We ran GGA-PBE on SiO2 (110) [I-4, tetragonal] (12.5 Å film) and found that its electron affinity is 4.39 eV. Experimentally, SiO2 (amorphous) has an electron affinity of 0.9 eV (300 K, approximate).
We ran AM05 on a F dopant on a N site (F_N) in Ti2CN [R-3m, rhombohedral] (1 in 7) and found that its density of states within about 0.4 eV of the Fermi level is 0.321 states/eV per atom.
We ran PBE+D3(BJ) on Bi2SeSCl2 [Pmc2_1, orthorhombic] and found that its volume is 26.5 Å³ per atom.
When TaFeBi [F-43m] is calculated with r²SCAN, the volume is 18.4 Å³ per atom.